{"compound": "ordered Hf₀.₅Ti₀.₅Se₂", "space_group": "Cm, #8", "method": "PET-OMat-S (machine-learned potential)", "remark": "doubtful: it includes the strain energy of another functional's geometry", "configurational energy (C2/m ordering taken as zero) [meV per atom]": 0.793}